Computed values

As1 Li2 S4 Tl1 in I4̄2m | r²SCAN | calculated band gap: 1.7 eV
C₁₆H₁₂ClNOS in P1̄ | HSE | calculated band gap: 3.8 eV